Simulation summary

monoclinic HfO2 in P21/c, C on O's site next to Zr on Hf's site, charge +1, spin 1/2, on the O site with 3 Hf at a mean 2.08 Å, about C1 symmetry, nucleus: Hf with 7 O at 2.04 to 2.24 Å, 3.14 Å from the atom with the most spin
functional: PBEsol on HSE06 geometries
remark: the isotropic part lacks core polarization
isotropic ¹⁷⁷Hf hyperfine coupling a: 30.9 MHz
axial ¹⁷⁷Hf hyperfine coupling b (A∥ = a + 2b): 2.16 MHz